Simulation summary

At the PBEsol on r2SCAN+rVV10 geometries level, an unsupported (011) nanosheet comprising 8 cationic layers of orthorhombic Pca21-ZrO₂ (polar c axis, +1.5% in-plane biaxial strain, 1 OH⁻ on the P+ face and 1 H⁺ on the P− face per 39 Å²) (remark: not checked against measurements; rough, as the bare film leaves this phase) shows an energy of reaction of the pristine film with H₂O, per charge pair formed on its faces (negative if exothermic) of -0.660 eV.

At the RPBE-D3//r2SCAN+rVV10 level, H₂S adsorbate on a clean TiO₂(001) substrate (anatase phase) (0.78 intact molecules per nm²) (remark: not checked against measurements; the real surface's reconstruction is left out; at best metastable, as a reacted form is lower in r2SCAN+rVV10; a bond of the surface opens) shows an adsorption energy (negative if bound) of -0.77 eV.

According to detailed balance with unit sticking on RPBE//rev-vdW-DF2, Si₂H₆ adsorbed on the Si-terminated Mo₃Si(110) surface (remark: the same calculation in rev-vdW-DF2 missed its lab check on binding energies; an adsorbate has partly split) has a log10 of the desorption rate constant in s⁻¹ at 200 °C of 9.5, a log10 of the desorption rate constant in s⁻¹ at 300 °C of 10.9 and a log10 of the desorption rate constant in s⁻¹ at 400 °C of 11.9.

At the HSE06 (relaxed in HSE06) level, O at an interstitial site in a-InGaZnO₄ (mean value over the sites) (remark: a learned potential made the glass; not checked against measurements, and a related check on crystals missed) shows a (1-/0) level's depth below the conduction band minimum of 0.63 eV, a (2-/1-) level's depth below the conduction band minimum of 1.44 eV, a (2-/0) level relative to the valence band maximum of 1.50 eV, a (1-/0) level relative to the valence band maximum of 1.91 eV and a (2-/1-) level relative to the valence band maximum of 1.11 eV.

According to ωB97M-V/SMD//B3LYP-D4, Mo–O bond scission in aqueous MoO₂(OH)-OMoO₂OH, a molecular model of MoO₃, by H2O with the aid of NH₃ (3 extra explicit H2O, [etchant] = 1 M, hydrolysis pathway) (remark: this method missed its lab check; includes the metal's uptake of water; the metal may hold too few waters; forms with a further bridge, which can be much lower, were left out) has an electronic energy of the pre-reaction complex with respect to the separated reactants of -142.5 kJ/mol, an electronic energy of the transition state relative to the separated reactants (Mo-O breaks and H transfer) of -96.2 kJ/mol and a ΔE_elec of the product complex vs. separated reactants of -110.2 kJ/mol.

At the r2SCAN+rVV10 with PBEsol's Born charges and ε∞ level, perovskite SrTiO3 with 4 Ca for Sr in 8 formula units (one quasi-random cell, (001) film at +1% biaxial strain, space group Pm, pseudocubic axes a ≤ b, single domain at 0 K and fixed strain) (remark: this method missed its lab check; the perovskite cell's tilts and polarity may come from its cation order; for one orientation of the dopants; the cell is polar, so this may be a frozen ferroelectric's response; omits the quantum motion that keeps real SrTiO3 non-polar) shows an average total (electronic + ionic) dielectric constant of 110, a through-thickness static relative permittivity of 96.6, an εs along a of 39.6, a static dielectric constant along b of 194 and a static k value in the c direction of 96.6.

According to r2SCAN-D4//ωB97X-D3(BJ), the electron-induced dipolar dissociation of gaseous RuO₂H₂ into O⁻ and rearranged Ru(O)H₂⁺ (remark: not checked against measurements) has an Eth (thermochemical, 0 K) of 12.43 eV.

According to RPBE + transition-state theory with r2SCAN vibrations, hafnium–silicon divacancy in hafnium disilicide (HfSi₂) in Cmcm (remark: the same calculation in r2SCAN missed its lab check on diffusion in compounds; a lower path may exist) has a base-10 logarithm of the a-axis defect diffusivity in cm²/s at 300 °C of -20.8.

At the PBEsol on r2SCAN geometries level, Li dissolved interstitially in a-SiCN:H with 39% H (averaged over the lowest-energy site in each cell) (remark: not checked against measurements; the glass is a bond-switching model; charge or spin leaves the guest in some cells) shows a (0/1+) level relative to the valence band maximum of 2.67 eV.

At the transition-state theory on rev-vdW-DF2//r2SCAN+rVV10 (no better than guessing on published processes) level, the initial uptake of MoO2Cl2 after the inhibitor acetylacetone (enol) (100 Pa; a layer with a one-molecule gap in each cell wherever it stays) on adsorbate-free Mo(110) paired with AlN(0001) bearing one NH₂ or NH₃ on each surface Al atom in a 3:1 ratio (precursor pressure of 10 Pa) (remark: this method missed its lab check on sticking probabilities; first steps on ideal surfaces, not a film's selectivity; the limits are for a further step that takes 1 s or no time; this approach missed its lab check on selectivity; uptake on AlN is rough; uptake on Mo(110) may be too high) shows a lower bound on log10(r_uptake on Mo(110) / r_uptake on AlN) at 250 °C of 3.9, a lower bound on log10(r_uptake on Mo(110) / r_uptake on AlN) at 400 °C of 4.4, a lower bound on log10(r_uptake on Mo(110) / r_uptake on AlN) at 550 °C of 0.2, an upper limit of log10 of the uptake rate on Mo(110) over that on AlN at 250 °C of 7.1, an upper limit of log10 of the uptake rate on Mo(110) over that on AlN at 400 °C of 6.8 and an upper limit of log10 of the uptake rate on Mo(110) over that on AlN at 550 °C of 6.6.

According to r²SCAN, a Zn atom (bonded to 4 O; 3.83 Å from the defect) at an O vacancy holding one H (charge +1; as H on metal; the missing O was bonded to 3 Ga; nearest metals Ga at 1.7 Å, Ga at 2.0 Å, Ga at 2.7 Å, Zn at 3.2 Å and Zn at 3.2 Å) in amorphous gallium zinc oxide with an atomic Ga:Zn ratio of 1:1 (remark: such values missed their lab check; a learned potential made the glass) has a zinc-67 quadrupolar coupling C_Q of -24.6 MHz and an asymmetry ηQ of the quadrupole coupling tensor of 0.79.

According to rev-vdW-DF2, the band of the N-H stretch of weakly hydrogen-bonded NH bonded to two Si (mixed with the antisymmetric N-H stretch of NH2 bonded to Hf and Si; one mode per cell) at the reacting site after the step N-H* + Hf(NEtMe)4 → N-Hf(NEtMe)3* + HNEtMe on (0001)-oriented β-Si₃N₄ with 6.0 NH₂ and 6.0 NH surface species per nm² (cell area 1.5 nm²) (remark: not checked against measurements; the product may have lower forms) has an infrared intensity I⊥ (per cell, field perpendicular to the surface plane) of 2.2 km/mol.

At the r2SCAN with half a core hole level, an O atom (neighbours Ga at 1.84 Å (which has 4 O), Ga at 1.85 Å (4 O), Zn at 1.97 Å (4 O)) in a-In–Ga–Zn–O with cation ratio In:Ga:Zn = 1:3:2 (defect-free, melt-quenched sample 2, broadened by 1 eV, energy scale aligned to the experimental peak of ZnO) (remark: such values missed their lab check; a learned potential made the glass) shows an E_onset (O K-edge, σ = 0.25 Mb) of 532.97 eV, a centre of gravity of the oxygen K-edge X-ray absorption spectrum over 528–548 eV of 538.85 eV, a position of the 1st of 2 absorption peaks at the O K edge of 536.0 eV and a hν at the 2nd of 2 O K-edge absorption maxima of 538.0 eV.

According to ωB97M-V//ωB97X-D3(BJ), gaseous NiCp(allyl) (name: (allyl)(cyclopentadienyl)nickel) has a cation energy change on optimisation from the neutral molecule's geometry (cation isomerises) of -0.26 eV.

At the LDA on r2SCAN+rVV10 geometries level, a wurtzite Al₀.₆₇Sc₀.₃₃N(0001) film sandwiched between Al-terminated CoAl(001) electrodes under short-circuit conditions (CoAl of CsCl structure type constrained to the film's in-plane cell, ordered alloy 8 cationic layers thick with minority cations along zigzag chains, one domain, sharp interfaces) (remark: not checked against measurements; sensitive to spin) shows a normal component of the electric field within the film (negative if directed against the polarisation) of 4.5 MV/cm.

According to LAK on r2SCAN geometries, an In atom (bonded to 5 O at 2.05 to 2.22 Å) in a-In–Ga–Zn–O with cation ratio In:Ga:Zn = 2:1:3 (pristine, quenched model 2) (remark: such values missed their lab check, which had only other elements; a learned potential made the glass) has a ¹¹⁵In quadrupole coupling C_Q (eQV_zz/h) of -309 MHz.

At the harmonic transition-state theory on r2SCAN+rVV10//rev-vdW-DF2 level, the reaction CH3CHCH* → CH2CHCH* + H* on Al-terminated θ-CuAl2(001) (remark: the same calculation in rev-vdW-DF2 missed its lab check on barriers) shows a log10 of the forward rate coefficient in s⁻¹ at 200 °C of 0.8, a log10 of the forward rate coefficient in s⁻¹ at 300 °C of 2.9, a log10 of the forward rate coefficient in s⁻¹ at 400 °C of 4.4 and a log10 kb (s⁻¹ per site, unit coverages) at 300 °C of 6.5.

At the rev-vdW-DF2//r2SCAN+rVV10 level, the reaction O-AlCl2* + NH3 → O-AlCl(NH2)* + HCl (co-reactant's ligand exchange; following O-H* + AlCl3 → O-AlCl2* + HCl; the grafted Al is bonded to one O and one OH of the surface) on α-cristobalite SiO2(101) with 4.9 single silanols per nm² (1.63 nm² cell) (remark: r2SCAN+rVV10 missed its lab check on barriers; a higher saddle may lie on the way; no saddle was found) shows a surface reaction barrier from the adsorbed reactant, E_act of 1.54 eV.

At the GGA-PBEsol level, Ni₂YGe₂ in I4/mmm (remark: not checked against measurements) shows a G/A (ballistic) across (001) of 0.748 ×10¹⁵ S/m², a G/A (ballistic) across (100) of 0.628 ×10¹⁵ S/m², a G/A (ballistic) across (110) of 0.612 ×10¹⁵ S/m², a G/A (ballistic) across (101) of 0.678 ×10¹⁵ S/m², a G/A (ballistic) across (111) of 0.642 ×10¹⁵ S/m² and a ballistic conductance per area, mean over all planes of 0.689 ×10¹⁵ S/m².

At the DD-PBE0 on HSE06 geometries level, a gallium atom occupying an indium lattice site (GaIn) in bixbyite indium oxide in Ia-3 (charge +1, spin 1/2, on the In site with 6 O at a mean 2.18 Å, about C1 symmetry, nucleus: O with 4 In at 2.12 to 2.32 Å, 2.69 Å from the atom with the most spin) shows a ¹⁷O A_iso of -14.6 MHz, a uniaxial hyperfine constant b of the oxygen-17 nucleus (A∥ = a + 2b) of -22.2 MHz, an e²qQ/h for ¹⁷O of -2.35 MHz and a ∫(ρ↑ − ρ↓) dV over the atom's Voronoi cell of 0.128 electrons.

As measured, Ga2Cu (P4/mmm) has a = 2.83, c = 5.84 Å (tetragonal, cell with 3 atoms). According to RPBE, theta-Ga₂Cu has a lattice parameter along the a axis of 2.894 angstrom and a lattice parameter c of 5.913 angstrom.

At the r2SCAN+rVV10 level, a C atom (in C4H10Al; bonded to 2 H, C and Al; C-C 1.54 Å, C-Al 1.97 Å) of the adsorbed product of the step O-H* + AlEt3 → O-AlEt2* + C2H6 on hydroxyl-covered monoclinic HfO₂(-111) with OH densities of 2.3 nm⁻² (terminal) and 2.3 nm⁻² (bridging) (areal coverage of 0.76 per square nanometer) (remark: the product may have lower forms) shows a C–H bond length of 1.10 angstrom and a vertical offset Δz from the highest non-H atom of the pre-adsorption surface of 2.1 angstrom.

At the ωB97X-D3(BJ) level, the precursor complex in the gas-phase ligand metathesis of RuF₅ with Zn(C₂H₅)₂ giving Ru(C₂H₅)F₄ and Zn(C₂H₅)F (S = 3/2) (remark: spin-contaminated) shows a d(Zn–F) for the bond formed by the reaction of 1.97 angstrom and a Mayer bond order (MBO) of the Zn–F bond created during the reaction of 0.34.

According to r2SCAN with half a core hole, an O atom (neighbours Ga at 1.82 Å (which has 4 O), Ga at 1.83 Å (4 O), In at 2.20 Å (6 O)) in amorphous In-Ga-Zn oxide (In:Ga:Zn = 4:2:3) (defect-free, quenched sample 3, 1 eV broadening, energy scale calibrated to ZnO's measured peak) (remark: such values missed their lab check; a learned potential made the glass) has an E_onset (O K-edge, σ = 0.25 Mb) of 532.60 eV, a centre of gravity of the oxygen K-edge X-ray absorption spectrum over 528–548 eV of 539.38 eV, a position of the 1st of 3 absorption peaks at the O K edge of 534.9 eV, a hν at the 2nd of 3 O K-edge absorption maxima of 537.4 eV and a hν at O K-edge XAS peak 3 of 3 of 539.4 eV.